Simulation summary

Compound; Case; Theory; Remark; BDE(0 K) [eV]
the gas-phase dissociation Mg(NH2)(OtBu) → Mg(OtBu) + NH2; -; ωB97M-V//ωB97X-D3(BJ); not checked against measurements; 3.64
the gas-phase dissociation In(C5Me5)Me2 → InMe2 + C5Me5; -; B2GP-PLYP-D3(BJ)//ωB97X-D3(BJ); not checked against measurements; 2.48
the gas-phase dissociation tBuNH2 → CH3C(CH2)(CH3)NH2 + H; parent molecule: tert-butylamine; ωB97M-V//ωB97X-D3(BJ); not checked against measurements; 4.32
gas-phase dissociation AlMe(NEtMe) → Al(NEtMe) + CH3; -; PBE0-D3(BJ)//ωB97X-D3(BJ); not checked against measurements; 1.73
gas-phase dissociation Se(SiMe3)2 → Se(SiMe3) + SiMe3; -; B2GP-PLYP-D3(BJ)//ωB97X-D3(BJ); not checked against measurements; 3.58
gas-phase dissociation SiEt2Cl2 → SiEt2Cl + Cl; -; ωB97M-V//ωB97X-D3(BJ); not checked against measurements; 5.05
gas-phase dissociation InMe(OH2) → InMe + H2O; -; PBE0-D3(BJ)//ωB97X-D3(BJ); not checked against measurements; 0.22
dissociation of gaseous Ir(CO)(NO) into Ir(NO) and CO; -; ωB97M-V//ωB97X-D3(BJ); not checked against measurements; 2.34
gas-phase dissociation BMe2(NMe3) → BMe2 + NMe3; -; PBE0-D3(BJ)//ωB97X-D3(BJ); not checked against measurements; 1.04
the gas-phase dissociation SO → S + O; -; B2GP-PLYP-D3(BJ)//ωB97X-D3(BJ); not checked against measurements; 5.28
reaction IrFCl3(g) → IrFCl2(g) + Cl(g); -; ωB97M-V//ωB97X-D3(BJ); not checked against measurements; 2.26
dissociation of gaseous Mo(CO)2(N2) into Mo(CO)(N2) and CO; -; B2GP-PLYP-D3(BJ)//ωB97X-D3(BJ); "not checked against measurements; a ground state's spin is unsure"; 2.79